Relaxed structures from a DFT study of these cases:
- a C dangling bond (backed by three C) with added H near the interface of SiO2 on diamond(111)
- a C dangling bond (backed by three C) near the interface of SiO2 on diamond(111)

They can include metastable forms and reference structures, such as a clean host or a free molecule. Learned potentials proposed many of the starting structures, and made any amorphous part.

A periodic cell (C200H5O66Si24, net moment 1 μB), relaxed in r2SCAN:
295
Lattice="10.0686 0 0 1.2586 10.8996 0 0.5318 0.5294 20.6019" pbc="T T T"
C 0.138 0.132 0.704
C 2.668 0.132 0.72
C 5.171 0.114 0.666
C 7.692 0.125 0.69
C 1.396 2.318 0.717
C 3.921 2.316 0.672
C 6.436 2.305 0.679
C 8.97 2.308 0.736
C 2.651 4.509 0.718
C 5.183 4.503 0.672
C 7.708 4.48 0.69
C 8.939 6.644 0.733
C 1.383 6.661 0.68
C 3.906 6.693 0.717
C 6.432 6.684 0.702
C 7.68 8.837 0.707
C 10.201 8.841 0.678
C 2.663 8.858 0.689
C 5.17 8.851 0.733
C 10.211 4.484 0.753
C 2.66 1.587 1.219
C 5.175 1.578 1.167
C 7.694 1.576 1.217
C 10.213 1.581 1.231
C 3.936 3.78 1.183
C 6.438 3.765 1.19
C 8.962 3.762 1.249
C 7.685 5.934 1.211
C 10.206 5.929 1.243
C 2.648 5.955 1.206
C 5.175 5.954 1.225
C 1.396 8.121 1.185
C 3.914 8.136 1.227
C 6.424 8.127 1.228
C 8.941 8.114 1.216
C 2.655 10.306 1.238
C 5.176 10.298 1.22
C 7.688 10.297 1.219
C 10.204 10.296 1.194
C 1.394 3.768 1.253
C 5.174 1.581 2.736
C 3.949 3.784 2.709
C 6.44 3.763 2.743
C 1.393 8.119 2.748
C 10.199 10.291 2.75
C 2.663 1.595 2.771
C 7.684 1.575 2.757
C 10.206 1.577 2.772
C 1.411 3.762 2.788
C 8.95 3.756 2.779
C 7.686 5.934 2.76
C 10.209 5.939 2.774
C 2.652 5.952 2.755
C 5.179 5.953 2.759
C 3.906 8.13 2.765
C 6.431 8.124 2.765
C 8.944 8.117 2.76
C 2.65 10.304 2.773
C 5.173 10.309 2.763
C 7.684 10.3 2.76
C 5.191 3.038 3.25
C 2.715 3.07 3.24
C 8.937 0.844 3.273
C 1.385 0.861 3.294
C 3.913 0.862 3.271
C 6.424 0.853 3.267
C 7.687 3.03 3.275
C 10.207 3.02 3.301
C 1.4 5.215 3.285
C 3.926 5.234 3.258
C 6.432 5.215 3.272
C 8.947 5.209 3.284
C 2.65 7.399 3.273
C 5.171 7.405 3.276
C 7.686 7.391 3.275
C 10.204 7.391 3.275
C 1.385 9.567 3.271
C 3.909 9.581 3.282
C 6.426 9.578 3.278
C 8.941 9.569 3.273
C 2.939 3.202 4.7
C 1.328 0.803 4.842
C 8.914 0.832 4.818
C 3.901 0.871 4.812
C 6.415 0.851 4.814
C 5.213 3.035 4.81
C 7.665 3.025 4.82
C 10.131 2.999 4.846
C 1.405 5.203 4.818
C 6.433 5.218 4.815
C 8.944 5.205 4.821
C 3.94 5.261 4.81
C 2.649 7.394 4.816
C 5.172 7.41 4.817
C 7.684 7.39 4.817
C 10.198 7.381 4.819
C 1.366 9.544 4.818
C 3.902 9.58 4.821
C 6.421 9.579 4.817
C 8.934 9.563 4.818
H 2.014 2.669 5.076
C 2.63 0.136 5.34
C 3.968 2.333 5.316
C 6.431 2.304 5.331
C 8.883 2.291 5.338
C 2.707 4.533 5.316
C 5.183 4.497 5.326
C 7.681 4.482 5.33
C 10.201 4.466 5.339
C 1.392 6.659 5.335
C 3.922 6.688 5.327
C 6.427 6.672 5.329
C 8.94 6.656 5.332
C 2.638 8.842 5.331
C 7.678 8.844 5.33
C 10.189 8.825 5.335
C 5.165 8.856 5.33
C 6.414 11.032 5.331
C 8.923 11.013 5.333
C 11.416 10.973 5.336
C 1.097 2.132 5.459
C 1.319 2.264 6.919
C 3.891 2.313 6.873
C 6.409 2.299 6.88
C 8.906 2.289 6.89
C 2.651 4.476 6.867
C 5.162 4.485 6.871
C 7.674 4.481 6.868
C 10.191 4.476 6.87
C 1.387 6.657 6.877
C 3.905 6.664 6.872
C 6.422 6.665 6.87
C 8.936 6.656 6.871
C 2.637 8.838 6.872
C 5.16 8.846 6.869
C 7.675 8.843 6.871
C 10.19 8.83 6.881
C 3.89 11.023 6.877
C 6.41 11.026 6.873
C 8.922 11.015 6.884
C 11.429 11 6.887
C 10.151 1.548 7.439
C 2.618 1.572 7.392
C 5.145 1.577 7.393
C 7.655 1.565 7.409
C 1.373 3.744 7.376
C 8.925 3.748 7.381
C 3.898 3.759 7.396
C 6.414 3.755 7.382
C 2.642 5.932 7.395
C 5.164 5.935 7.384
C 7.673 5.934 7.383
C 10.196 5.93 7.386
C 1.385 8.107 7.4
C 3.897 8.115 7.377
C 6.423 8.122 7.385
C 8.932 8.107 7.383
C 2.628 10.29 7.39
C 5.154 10.297 7.383
C 7.665 10.295 7.395
C 10.18 10.28 7.4
C 5.14 1.575 8.941
C 1.373 3.75 8.915
C 6.412 3.754 8.917
C 8.925 3.757 8.909
C 5.165 5.935 8.927
C 7.68 5.928 8.925
C 10.186 5.925 8.925
C 3.9 8.124 8.903
C 6.424 8.119 8.93
C 8.932 8.105 8.915
C 2.638 10.284 8.928
C 5.142 10.29 8.917
C 7.663 10.293 8.948
C 10.18 10.282 8.944
C 2.622 1.573 8.952
C 7.658 1.567 8.966
C 10.161 1.559 8.964
C 3.892 3.756 8.955
C 2.638 5.933 8.954
C 1.386 8.104 8.96
C 3.87 0.843 9.444
C 7.679 3.029 9.438
C 10.165 3.024 9.429
C 6.425 5.21 9.447
C 8.93 5.201 9.413
C 5.171 7.406 9.4
C 7.676 7.373 9.447
C 10.194 7.369 9.448
C 3.894 9.564 9.411
C 8.923 9.561 9.442
C 1.365 0.834 9.47
C 6.397 0.847 9.478
C 8.908 0.837 9.481
C 2.626 3.027 9.466
C 5.146 3.027 9.45
C 1.368 5.205 9.454
C 3.901 5.21 9.458
C 2.655 7.393 9.468
C 1.382 9.552 9.457
C 6.399 9.568 9.46
H 8.93 5.195 10.498
H 3.898 9.556 10.495
O 3.807 0.821 10.849
O 10.114 3.048 10.829
O 7.729 3.052 10.842
O 5.217 7.468 10.78
O 1.381 0.8 10.898
O 6.379 0.85 10.906
O 8.889 0.829 10.889
O 2.613 3.03 10.886
O 5.142 3.022 10.866
O 1.316 5.214 10.88
O 3.921 5.223 10.882
O 6.471 5.211 10.879
O 7.694 7.327 10.866
O 10.197 7.322 10.86
O 2.705 7.445 10.902
O 1.42 9.525 10.873
O 6.349 9.566 10.892
O 8.923 9.565 10.853
Si 1.313 3.732 11.525
Si 6.441 3.718 11.507
Si 4.019 6.712 11.497
Si 8.952 8.1 11.506
Si 11.407 10.986 11.549
Si 6.334 11.044 11.557
O 4.451 6.781 13.025
O 1.073 3.64 13.093
O 6.518 3.608 13.091
O 9.012 8.254 13.088
O 11.324 10.921 13.14
O 6.168 11.094 13.157
O 7.159 6.784 14.106
Si 5.535 6.561 14.204
Si 8.472 7.701 14.496
Si 5.827 3.628 14.553
Si 4.895 0.786 14.678
O 4.757 2.414 14.672
Si 0.826 3.333 14.653
O 5.148 5.075 14.726
Si 11.499 11.144 14.729
O 0.744 1.746 14.949
O 9.497 3.93 15.218
O 9.74 6.933 15.186
O 6.358 0.554 15.291
O 2.098 4.06 15.338
O 5.1 7.648 15.287
O 2.559 10.137 15.297
O 8.168 8.937 15.511
O 10.119 10.827 15.52
O 5.026 10.96 15.599
O 6.967 3.595 15.683
Si 8.622 10.427 16.001
Si 8.335 4.122 16.332
Si 3.759 10.277 16.37
O 3.186 6.292 16.524
Si 2.361 4.91 16.681
Si 9.839 6.465 16.745
Si 4.402 7.343 16.694
O 8.406 5.672 16.883
O 3.983 8.843 17.107
O 10.955 5.366 17.175
O 10.258 7.767 17.646
O 8.419 10.612 17.602
O 3.273 11.162 17.642
O 8.479 3.245 17.675
O 3.099 3.853 17.665
O 5.52 6.674 17.659
Si 8.3 3.493 19.242
Si 3.179 3.62 19.244
Si 5.68 6.546 19.241
Si 10.634 7.867 19.221
Si 8.259 10.777 19.19
Si 3.208 10.903 19.227
O 5.686 0.581 19.836
O 5.713 5.051 19.844
O 1.873 7.144 19.847
O 10.716 9.357 19.843
O 0.665 0.678 19.901
O 3.244 0.657 19.915
O 8.235 0.654 19.875
O 6.975 2.824 19.866
O 9.571 2.845 19.947
O 1.901 2.889 19.898
O 4.453 2.855 19.853
O 8.297 4.995 19.862
O 3.128 5.077 19.918
O 9.438 7.104 19.945
O 4.428 7.283 19.916
O 6.954 7.268 19.888
O 8.185 9.33 19.895
O 3.242 9.405 19.861
H 5.701 9.381 20.249
H 10.743 5.007 20.271

A periodic cell (C200H5O66Si24, net moment 1 μB), relaxed in r2SCAN:
295
Lattice="10.0686 0 0 1.2586 10.8996 0 0.5318 0.5294 20.6019" pbc="T T T"
C 0.13 0.133 0.693
C 2.66 0.13 0.712
C 5.162 0.113 0.663
C 7.682 0.127 0.687
C 1.384 2.319 0.705
C 3.905 2.313 0.677
C 6.419 2.305 0.678
C 8.955 2.311 0.724
C 2.632 4.506 0.721
C 5.157 4.497 0.693
C 7.684 4.482 0.68
C 10.194 4.489 0.74
C 8.924 6.646 0.726
C 1.371 6.663 0.677
C 3.891 6.69 0.719
C 6.415 6.681 0.703
C 5.16 8.849 0.731
C 7.669 8.835 0.706
C 10.192 8.843 0.673
C 2.654 8.858 0.683
C 2.649 1.584 1.212
C 5.161 1.577 1.168
C 7.681 1.578 1.21
C 10.202 1.583 1.216
C 1.377 3.771 1.24
C 3.902 3.768 1.209
C 6.414 3.763 1.194
C 8.939 3.769 1.23
C 5.155 5.949 1.233
C 7.667 5.935 1.205
C 10.191 5.932 1.235
C 2.634 5.954 1.207
C 1.388 8.123 1.18
C 3.904 8.134 1.226
C 6.412 8.125 1.227
C 8.931 8.115 1.212
C 2.649 10.305 1.229
C 5.168 10.296 1.216
C 7.679 10.298 1.216
C 10.197 10.298 1.187
C 5.161 1.579 2.738
C 6.413 3.761 2.747
C 1.387 8.124 2.743
C 10.197 10.297 2.743
C 2.648 1.585 2.76
C 7.676 1.579 2.75
C 10.198 1.584 2.756
C 1.382 3.764 2.768
C 3.9 3.762 2.756
C 8.923 3.768 2.753
C 2.636 5.949 2.756
C 5.157 5.943 2.765
C 7.668 5.938 2.753
C 10.195 5.946 2.765
C 3.898 8.128 2.765
C 6.421 8.121 2.763
C 8.938 8.122 2.755
C 2.648 10.305 2.765
C 5.169 10.307 2.76
C 7.679 10.301 2.756
C 1.389 0.859 3.278
C 3.907 0.857 3.272
C 6.419 0.854 3.264
C 8.937 0.852 3.261
C 2.643 3.036 3.28
C 5.157 3.031 3.264
C 7.668 3.035 3.264
C 10.177 3.045 3.257
C 1.383 5.22 3.278
C 3.897 5.216 3.271
C 6.413 5.213 3.271
C 8.928 5.22 3.27
C 2.643 7.4 3.271
C 5.159 7.397 3.277
C 7.676 7.394 3.269
C 10.198 7.399 3.268
C 1.388 9.575 3.264
C 3.908 9.58 3.28
C 6.423 9.576 3.275
C 8.94 9.574 3.266
C 1.384 0.865 4.824
C 3.911 0.855 4.821
C 6.422 0.852 4.81
C 8.935 0.854 4.804
C 2.635 3.036 4.828
C 5.155 3.027 4.816
C 7.665 3.034 4.804
C 10.162 3.053 4.772
C 1.383 5.221 4.814
C 3.898 5.212 4.813
C 6.415 5.212 4.811
C 8.927 5.225 4.805
C 2.646 7.397 4.813
C 5.163 7.393 4.815
C 7.68 7.395 4.81
C 10.2 7.4 4.811
C 1.391 9.576 4.808
C 3.911 9.58 4.822
C 6.428 9.573 4.815
C 8.944 9.574 4.81
C 2.66 0.136 5.346
C 1.331 2.34 5.29
C 3.901 2.296 5.349
C 6.417 2.303 5.328
C 8.915 2.309 5.312
C 2.642 4.488 5.332
C 5.155 4.482 5.327
C 7.671 4.489 5.32
C 10.18 4.506 5.312
C 1.39 6.673 5.329
C 3.903 6.664 5.328
C 6.421 6.666 5.325
C 8.936 6.674 5.322
C 5.172 8.844 5.33
C 7.686 8.848 5.325
C 10.205 8.849 5.326
C 2.65 8.851 5.327
C 6.431 11.024 5.332
C 8.941 11.025 5.324
C 11.458 11.03 5.322
C 1.109 2.47 6.748
C 3.972 2.275 6.909
C 6.437 2.297 6.877
C 8.892 2.306 6.863
C 2.637 4.477 6.87
C 5.157 4.477 6.871
C 7.672 4.49 6.859
C 10.167 4.534 6.856
C 1.392 6.671 6.871
C 3.906 6.658 6.87
C 6.43 6.659 6.867
C 8.938 6.678 6.862
C 2.657 8.849 6.866
C 5.192 8.82 6.871
C 7.695 8.844 6.867
C 10.213 8.848 6.869
C 3.973 10.979 6.898
C 6.451 11.011 6.878
C 8.95 11.023 6.872
C 11.469 11.039 6.858
H 2.02 1.942 7.15
C 5.218 1.569 7.404
C 7.672 1.576 7.391
C 10.14 1.602 7.36
C 3.902 3.742 7.406
C 1.333 3.806 7.356
C 6.421 3.757 7.378
C 8.92 3.769 7.365
C 2.647 5.934 7.393
C 5.168 5.929 7.382
C 7.68 5.94 7.376
C 10.19 5.963 7.375
C 1.404 8.12 7.392
C 3.914 8.111 7.374
C 6.446 8.107 7.382
C 8.95 8.122 7.374
C 5.211 10.248 7.393
C 2.667 10.307 7.386
C 7.699 10.292 7.392
C 10.216 10.3 7.381
C 2.943 1.404 7.533
C 10.211 1.584 8.911
C 1.385 3.749 8.897
C 6.433 3.756 8.913
C 8.942 3.765 8.894
C 5.18 5.932 8.925
C 7.697 5.93 8.918
C 10.2 5.934 8.915
C 3.921 8.12 8.901
C 6.451 8.11 8.928
C 8.957 8.111 8.907
C 2.671 10.288 8.919
C 5.187 10.269 8.944
C 7.7 10.291 8.947
C 10.217 10.294 8.923
C 2.712 1.537 9.004
C 5.191 1.568 8.967
C 7.695 1.574 8.95
C 3.912 3.752 8.958
C 2.651 5.933 8.951
C 1.409 8.111 8.95
C 1.412 0.836 9.449
C 8.955 0.85 9.443
C 7.705 3.033 9.427
C 10.19 3.031 9.405
C 1.384 5.205 9.445
C 6.444 5.211 9.443
C 8.948 5.206 9.403
C 5.192 7.401 9.397
C 7.702 7.372 9.441
C 10.218 7.375 9.44
C 1.414 9.56 9.444
C 3.924 9.557 9.414
C 8.961 9.566 9.432
C 3.932 0.821 9.518
C 6.445 0.846 9.486
C 2.657 3.018 9.459
C 5.175 3.025 9.456
C 3.917 5.208 9.458
C 2.674 7.394 9.463
C 6.44 9.553 9.47
H 8.947 5.198 10.488
H 3.91 9.545 10.498
O 8.936 0.846 10.849
O 10.135 3.045 10.805
O 7.756 3.057 10.831
O 5.237 7.467 10.777
O 8.97 9.568 10.843
O 1.411 0.808 10.879
O 3.876 0.788 10.918
O 6.439 0.843 10.916
O 2.632 3.033 10.88
O 5.168 3.023 10.872
O 1.328 5.213 10.87
O 3.936 5.224 10.883
O 6.491 5.213 10.875
O 7.726 7.324 10.86
O 10.226 7.326 10.853
O 2.721 7.447 10.896
O 1.451 9.533 10.86
O 6.414 9.542 10.902
Si 1.325 3.73 11.513
Si 6.471 3.72 11.503
Si 4.034 6.716 11.494
Si 8.981 8.103 11.498
Si 11.437 10.996 11.529
Si 6.42 11.009 11.587
O 4.459 6.801 13.022
O 1.075 3.636 13.081
O 6.556 3.605 13.086
O 9.032 8.259 13.079
O 11.341 10.933 13.121
O 6.267 11.042 13.188
O 7.172 6.787 14.089
Si 5.548 6.561 14.194
Si 5.84 3.624 14.535
Si 8.482 7.707 14.484
O 4.775 2.403 14.643
Si 0.83 3.332 14.643
Si 4.932 0.777 14.691
O 5.154 5.07 14.694
Si 11.517 11.141 14.714
O 0.752 1.745 14.942
O 9.5 3.925 15.212
O 9.745 6.937 15.18
O 6.385 0.582 15.339
O 2.101 4.058 15.329
O 5.126 7.636 15.292
O 2.584 10.139 15.275
O 8.173 8.947 15.493
O 10.141 10.812 15.509
O 5.049 10.955 15.6
O 6.966 3.602 15.678
Si 8.646 10.425 16.006
Si 8.336 4.122 16.325
Si 3.775 10.273 16.36
O 3.187 6.291 16.503
Si 2.364 4.91 16.671
Si 9.841 6.465 16.737
Si 4.408 7.335 16.689
O 8.41 5.672 16.873
O 3.991 8.837 17.096
O 10.958 5.367 17.165
O 10.255 7.766 17.641
O 8.448 10.588 17.608
O 3.277 11.154 17.632
O 8.467 3.246 17.67
O 3.102 3.859 17.661
O 5.506 6.652 17.666
Si 8.281 3.494 19.235
Si 3.173 3.623 19.241
Si 5.66 6.534 19.249
Si 10.624 7.867 19.217
Si 8.257 10.771 19.19
Si 3.204 10.9 19.218
O 5.682 0.579 19.831
O 1.863 7.144 19.843
O 10.706 9.357 19.838
O 0.659 0.677 19.889
O 3.24 0.655 19.907
O 8.228 0.654 19.873
O 6.959 2.822 19.864
O 9.557 2.848 19.936
O 1.891 2.889 19.885
O 4.442 2.857 19.858
O 5.682 5.044 19.865
O 8.265 4.997 19.852
O 3.12 5.077 19.919
O 9.425 7.104 19.937
O 4.412 7.281 19.919
O 6.934 7.263 19.889
O 8.173 9.326 19.895
O 3.236 9.403 19.856
H 5.691 9.377 20.247
H 10.729 5.016 20.257

A periodic cell (C200H5O66Si24, net moment 1 μB), relaxed in r2SCAN:
295
Lattice="10.0686 0 0 1.2586 10.8996 0 0.5318 0.5294 20.6019" pbc="T T T"
C 0.143 0.132 0.698
C 2.672 0.129 0.711
C 5.175 0.114 0.659
C 7.696 0.126 0.685
C 1.398 2.318 0.706
C 3.92 2.314 0.671
C 6.438 2.307 0.672
C 8.973 2.309 0.728
C 2.646 4.506 0.722
C 5.173 4.498 0.691
C 7.704 4.481 0.687
C 10.209 4.486 0.746
C 8.937 6.645 0.73
C 1.382 6.661 0.68
C 3.903 6.69 0.721
C 6.429 6.679 0.705
C 5.172 8.847 0.729
C 7.682 8.835 0.703
C 10.204 8.841 0.675
C 2.665 8.856 0.685
C 2.662 1.585 1.207
C 5.181 1.581 1.158
C 7.699 1.577 1.21
C 10.218 1.581 1.222
C 1.391 3.769 1.244
C 3.918 3.77 1.206
C 6.434 3.764 1.193
C 8.96 3.764 1.242
C 5.169 5.949 1.234
C 7.683 5.934 1.209
C 10.205 5.93 1.24
C 2.646 5.953 1.21
C 1.398 8.121 1.184
C 3.915 8.134 1.228
C 6.424 8.124 1.226
C 8.943 8.114 1.213
C 2.66 10.303 1.231
C 5.18 10.295 1.212
C 7.692 10.297 1.213
C 10.209 10.297 1.189
C 5.184 1.586 2.72
C 6.434 3.763 2.746
C 1.396 8.121 2.748
C 10.208 10.295 2.746
C 2.665 1.587 2.752
C 7.695 1.578 2.751
C 10.217 1.579 2.763
C 1.4 3.76 2.773
C 3.918 3.765 2.752
C 8.948 3.76 2.771
C 2.647 5.949 2.759
C 5.17 5.944 2.766
C 7.684 5.935 2.757
C 10.208 5.942 2.771
C 3.908 8.128 2.767
C 6.432 8.121 2.763
C 8.947 8.12 2.757
C 2.658 10.302 2.767
C 5.182 10.309 2.754
C 7.692 10.301 2.753
C 3.936 0.869 3.244
C 8.953 0.849 3.267
C 1.403 0.855 3.279
C 6.438 0.857 3.256
C 2.66 3.038 3.274
C 5.179 3.038 3.254
C 7.691 3.032 3.27
C 10.209 3.031 3.283
C 1.396 5.216 3.283
C 3.91 5.219 3.27
C 6.429 5.214 3.272
C 8.945 5.213 3.279
C 2.65 7.399 3.276
C 5.168 7.399 3.277
C 7.687 7.392 3.272
C 10.206 7.394 3.273
C 1.395 9.572 3.269
C 3.916 9.58 3.281
C 6.434 9.576 3.271
C 8.949 9.572 3.267
C 8.952 0.846 4.814
C 1.41 0.855 4.825
C 3.949 0.877 4.768
C 6.44 0.857 4.801
C 2.662 3.038 4.815
C 5.18 3.042 4.803
C 7.689 3.03 4.812
C 10.207 3.028 4.819
C 1.395 5.213 4.82
C 3.91 5.218 4.813
C 6.429 5.215 4.812
C 8.944 5.211 4.815
C 2.647 7.397 4.82
C 5.167 7.397 4.816
C 7.686 7.392 4.812
C 10.202 7.391 4.817
C 1.389 9.569 4.816
C 3.919 9.586 4.826
C 6.434 9.578 4.809
C 8.946 9.571 4.812
C 2.711 0.163 5.29
C 1.4 2.304 5.331
C 3.929 2.326 5.319
C 6.434 2.308 5.324
C 8.947 2.297 5.329
C 2.655 4.49 5.333
C 5.171 4.493 5.323
C 7.685 4.485 5.325
C 10.203 4.481 5.329
C 1.388 6.663 5.336
C 3.906 6.669 5.33
C 6.425 6.67 5.326
C 8.941 6.662 5.328
C 7.686 8.847 5.324
C 10.198 8.84 5.333
C 2.638 8.852 5.342
C 5.17 8.852 5.326
C 1.396 11.012 5.34
C 6.451 11.035 5.313
C 8.948 11.024 5.326
C 2.93 0.292 6.752
C 1.403 2.291 6.867
C 6.434 2.31 6.871
C 8.944 2.292 6.872
C 3.94 2.353 6.876
C 2.653 4.487 6.877
C 5.172 4.5 6.868
C 7.683 4.483 6.862
C 10.197 4.471 6.865
C 1.37 6.637 6.882
C 3.901 6.668 6.872
C 6.423 6.671 6.867
C 8.935 6.654 6.868
C 2.583 8.794 6.891
C 7.679 8.846 6.865
C 10.177 8.826 6.879
C 5.161 8.862 6.858
C 6.473 11.032 6.863
C 8.925 11.019 6.877
C 11.39 10.991 6.891
H 3.278 10.654 7.139
C 2.7 1.623 7.374
C 5.184 1.592 7.388
C 7.681 1.571 7.395
C 10.201 1.554 7.392
C 1.391 3.749 7.38
C 8.939 3.745 7.372
C 3.922 3.784 7.394
C 6.427 3.764 7.375
C 2.64 5.935 7.399
C 5.168 5.944 7.382
C 7.675 5.936 7.379
C 10.191 5.916 7.385
C 1.353 8.063 7.407
C 3.886 8.125 7.379
C 6.422 8.129 7.378
C 8.926 8.104 7.379
C 5.23 10.328 7.355
C 7.689 10.302 7.386
C 10.145 10.286 7.395
C 2.344 10.12 7.513
C 2.64 1.566 8.936
C 5.158 1.581 8.934
C 10.186 1.564 8.932
C 1.382 3.748 8.914
C 6.422 3.758 8.911
C 8.934 3.754 8.9
C 5.168 5.939 8.925
C 7.682 5.928 8.922
C 10.184 5.915 8.926
C 3.897 8.125 8.901
C 6.421 8.124 8.922
C 8.927 8.103 8.915
C 5.144 10.303 8.894
C 7.665 10.297 8.94
C 7.671 1.572 8.953
C 3.903 3.76 8.953
C 2.638 5.932 8.959
C 1.37 8.087 8.981
C 2.582 10.248 8.972
C 10.166 10.282 8.951
C 3.882 0.846 9.432
C 5.158 3.03 9.446
C 7.689 3.03 9.429
C 10.178 3.022 9.417
C 6.43 5.212 9.443
C 8.932 5.195 9.41
C 5.17 7.41 9.396
C 7.672 7.375 9.443
C 3.888 9.565 9.393
C 6.396 9.574 9.448
C 8.913 9.563 9.444
C 1.366 0.823 9.45
C 8.918 0.842 9.46
C 6.408 0.851 9.47
C 2.636 3.022 9.46
C 1.371 5.2 9.456
C 3.905 5.211 9.46
C 2.651 7.389 9.475
C 10.184 7.355 9.455
C 1.351 9.533 9.519
H 8.929 5.185 10.495
H 3.921 9.564 10.478
O 3.817 0.826 10.837
O 10.125 3.038 10.817
O 7.739 3.056 10.833
O 5.217 7.473 10.776
O 1.384 0.785 10.882
O 8.902 0.845 10.867
O 6.391 0.852 10.898
O 2.622 3.024 10.88
O 5.153 3.024 10.862
O 1.321 5.207 10.883
O 3.926 5.226 10.885
O 6.476 5.213 10.876
O 7.684 7.331 10.863
O 10.178 7.302 10.868
O 2.706 7.448 10.908
O 1.367 9.507 10.937
O 6.344 9.573 10.877
O 8.908 9.565 10.853
Si 1.32 3.721 11.521
Si 6.452 3.719 11.502
Si 4.024 6.716 11.499
Si 8.942 8.101 11.507
Si 6.342 11.049 11.546
Si 11.403 10.999 11.553
O 4.46 6.788 13.025
O 1.079 3.615 13.09
O 6.528 3.607 13.086
O 9.006 8.26 13.087
O 11.323 10.974 13.145
O 6.175 11.095 13.146
O 7.168 6.776 14.106
Si 5.543 6.558 14.204
Si 5.834 3.626 14.546
Si 8.477 7.7 14.496
Si 4.902 0.783 14.67
O 4.765 2.411 14.665
Si 0.832 3.335 14.655
O 5.15 5.072 14.718
Si 11.504 11.156 14.738
O 0.752 1.753 14.983
O 9.501 3.937 15.209
O 9.749 6.935 15.182
O 6.367 0.549 15.281
O 2.103 4.071 15.33
O 5.117 7.642 15.292
O 2.567 10.14 15.288
O 8.172 8.933 15.514
O 10.126 10.823 15.525
O 5.034 10.957 15.592
O 6.973 3.597 15.678
Si 8.627 10.424 15.999
Si 8.34 4.127 16.325
Si 3.766 10.276 16.362
O 3.186 6.299 16.517
Si 2.365 4.916 16.677
Si 9.844 6.467 16.741
Si 4.409 7.341 16.695
O 8.41 5.677 16.876
O 3.991 8.843 17.101
O 10.958 5.367 17.173
O 10.263 7.768 17.644
O 8.419 10.612 17.598
O 3.277 11.159 17.635
O 8.484 3.251 17.669
O 3.107 3.862 17.661
O 5.514 6.661 17.666
Si 8.303 3.497 19.235
Si 3.183 3.624 19.24
Si 5.673 6.537 19.249
Si 10.636 7.866 19.22
Si 8.262 10.775 19.187
Si 3.211 10.899 19.22
O 5.69 0.582 19.83
O 1.874 7.143 19.847
O 10.718 9.356 19.841
O 0.669 0.677 19.894
O 3.249 0.653 19.906
O 8.239 0.653 19.87
O 6.978 2.826 19.859
O 9.575 2.849 19.939
O 1.903 2.89 19.886
O 4.455 2.859 19.853
O 5.699 5.046 19.864
O 8.29 4.997 19.859
O 3.131 5.077 19.921
O 9.438 7.104 19.941
O 4.424 7.281 19.922
O 6.949 7.261 19.89
O 8.185 9.328 19.892
O 3.245 9.402 19.858
H 5.701 9.372 20.246
H 10.74 5.013 20.264
